{"compound": "Mg₂Zn₂Br₃Cl₅", "space_group": "P1", "method": "PBE+D3(BJ)", "average distance from Br to its 3 nearest neighbors [Å]": 2.621}
{"compound": "Hf₄As₂O₄BrCl", "space_group": "P1", "method": "GGA-PBE", "average distance from Br to its 3 nearest neighbors [Å]": 2.814}
{"compound": "CuGaI₃Br", "space_group": "Cm", "method": "PBE+D3(BJ)", "average distance from Br to its 3 nearest neighbors [Å]": 2.838, "average distance from I to its 3 nearest neighbors [Å]": 2.773}